{"compound": "amorphous InGaZnO_x (In/Ga/Zn molar ratio 5/1/3)", "system": "Zn atom (bonded to 4 O; 3.45 Å from the defect) at an O vacancy holding two H (charge 0; as two H on metals; the missing O was bonded to 2 In, 1 Ga and 1 Zn; nearest metals Zn at 2.1 Å, Ga at 2.1 Å, In at 2.2 Å, In at 2.3 Å and In at 3.4 Å)", "method": "HSE06 on r2SCAN geometries", "remark": "such values missed their lab check; a learned potential made the glass", "⁶⁷Zn quadrupole coupling constant (C_Q) [MHz]": 26.3}
{"compound": "amorphous InGaZnO_x (In/Ga/Zn molar ratio 5/1/6)", "system": "Zn atom (bonded to 4 O; 3.58 Å from the defect) at interstitial H (charge -1; as a hydroxyl; nearest metals Zn at 2.4 Å, Zn at 2.4 Å, Zn at 2.4 Å, Ga at 2.6 Å and In at 2.7 Å)", "method": "r²SCAN", "remark": "such values missed their lab check; a learned potential made the glass; it may ionize in a larger cell; metals trap two of the electrons, and in HSE06 such forms are almost never as stable as charge +1; includes a lasting rearrangement of the glass", "⁶⁷Zn quadrupole coupling constant (C_Q) [MHz]": 16.4, "EFG tensor asymmetry": 0.49}
{"compound": "amorphous indium zinc oxide with an atomic In:Zn ratio of 1:3", "system": "Zn atom (bonded to 4 O at 1.94 to 2.07 Å) (the higher in coupling of 2 such), defect-free quenched configuration #5", "method": "r2SCAN with semicore states", "remark": "such values missed their lab check; a learned potential made the glass", "⁶⁷Zn quadrupole coupling constant (C_Q) [MHz]": 29.4}
{"compound": "amorphous gallium zinc oxide with an atomic Ga:Zn ratio of 1:2", "system": "Zn atom (bonded to 4 O; 3.38 Å from the defect) at an O vacancy (charge 0; the missing O was bonded to 3 Ga and 1 Zn; nearest metals Ga at 1.6 Å, Ga at 1.7 Å, Ga at 2.1 Å, Zn at 2.4 Å and Ga at 3.1 Å)", "method": "r²SCAN", "remark": "such values missed their lab check; a learned potential made the glass; the sign means little, as η is near 1", "⁶⁷Zn quadrupole coupling constant (C_Q) [MHz]": 19.0, "EFG tensor asymmetry": 0.91}
{"compound": "amorphous Ga-Zn oxide (Ga:Zn = 1:1)", "system": "Zn atom (bonded to 4 O; 2.44 Å from the defect) at an O vacancy holding one H (charge -1; as H on metal; the missing O was bonded to 1 Ga and 3 Zn; nearest metals Zn at 1.7 Å, Ga at 1.7 Å, Zn at 1.8 Å, Zn at 2.1 Å and Zn at 3.7 Å)", "method": "LAK on r2SCAN geometries", "remark": "such values missed their lab check; a learned potential made the glass; it may ionize in a larger cell; metals trap two of the electrons", "⁶⁷Zn quadrupole coupling constant (C_Q) [MHz]": 10.9}
{"compound": "amorphous Ga-Zn oxide (Ga:Zn = 1:5)", "system": "Zn atom (bonded to 4 O at 1.90 to 2.03 Å), defect-free, quenched sample 5", "method": "LAK on r2SCAN geometries", "remark": "such values missed their lab check; a learned potential made the glass; the sign means little, as η is near 1", "⁶⁷Zn quadrupole coupling constant (C_Q) [MHz]": 18.3}
{"compound": "amorphous InGaZnO_x (In/Ga/Zn molar ratio 1/4/1)", "system": "Zn atom (bonded to 4 O; 3.00 Å from the defect) at an O vacancy with one H 3.1 Å away (charge -1; as H on metal; the missing O was bonded to 3 Ga; the metals nearest to the vacant site are Ga at 1.6 Å, Ga at 2.3 Å, Ga at 2.6 Å, Ga at 3.0 Å and Zn at 3.2 Å)", "method": "HSE06 on r2SCAN geometries", "remark": "such values missed their lab check; a learned potential made the glass; it may ionize in a larger cell; metals trap two of the electrons, and in HSE06 such forms are almost never as stable as charge +1; includes a lasting rearrangement of the glass; the sign means little, as η is near 1", "⁶⁷Zn quadrupole coupling constant (C_Q) [MHz]": -10.3}
{"compound": "amorphous In-Zn oxide (In:Zn = 1:2)", "system": "Zn atom (bonded to 4 O; 3.93 Å from the defect) at interstitial H (charge +1; as a hydroxyl; nearest metals Zn at 2.4 Å, Zn at 2.4 Å, Zn at 2.5 Å, Zn at 2.6 Å and In at 2.6 Å)", "method": "LAK on r2SCAN geometries", "remark": "such values missed their lab check; a learned potential made the glass", "⁶⁷Zn quadrupole coupling constant (C_Q) [MHz]": 6.9}
{"compound": "amorphous In-Ga-Zn oxide (In:Ga:Zn = 4:2:3)", "system": "Zn atom (bonded to 4 O; 3.68 Å from the defect) at an O vacancy holding one H (charge -1; as H on metal; the missing O was bonded to 1 In, 1 Ga and 1 Zn; nearest metals Ga at 1.8 Å, Zn at 2.5 Å, In at 2.6 Å, Zn at 3.0 Å and In at 3.5 Å)", "method": "HSE06 on r2SCAN geometries", "remark": "such values missed their lab check; a learned potential made the glass; it may ionize in a larger cell; metals trap two of the electrons, and in HSE06 such forms are almost never as stable as charge +1", "⁶⁷Zn quadrupole coupling constant (C_Q) [MHz]": 26.2}
{"compound": "amorphous indium zinc oxide with an atomic In:Zn ratio of 1:5", "system": "Zn atom (bonded to 3 O; to 4 O without the defect; 3.76 Å from the defect) at an O vacancy holding two H (charge +2; as one H on metal and a hydroxyl; the missing O was bonded to 4 Zn; nearest metals Zn at 1.7 Å, Zn at 2.0 Å, Zn at 2.2 Å, Zn at 2.6 Å and In at 3.1 Å)", "method": "r²SCAN", "remark": "such values missed their lab check; a learned potential made the glass; includes a lasting rearrangement of the glass", "⁶⁷Zn quadrupole coupling constant (C_Q) [MHz]": 49.3, "EFG tensor asymmetry": 0.18}
{"compound": "amorphous InGaZnO_x (In/Ga/Zn molar ratio 3/2/1)", "system": "Zn atom (bonded to 4 O; 3.44 Å from the defect) at interstitial H (charge +1; as a hydroxyl; nearest metals In at 2.4 Å, In at 2.6 Å, Ga at 3.0 Å, In at 3.1 Å and In at 3.3 Å)", "method": "r²SCAN", "remark": "such values missed their lab check; a learned potential made the glass", "⁶⁷Zn quadrupole coupling constant (C_Q) [MHz]": -18.0, "EFG tensor asymmetry": 0.85}
{"compound": "amorphous InGaZnO_x (In/Ga/Zn molar ratio 1/3/6)", "system": "Zn atom (bonded to 4 O; 2.95 Å from the defect) at interstitial H (charge -1; as H on metal; nearest metals Zn at 1.6 Å, Zn at 1.7 Å, Zn at 2.9 Å, Zn at 3.1 Å and Zn at 3.2 Å)", "method": "r²SCAN", "remark": "such values missed their lab check; a learned potential made the glass; usually not the lowest form at this charge; includes a lasting rearrangement of the glass", "⁶⁷Zn quadrupole coupling constant (C_Q) [MHz]": 25.0, "EFG tensor asymmetry": 0.45}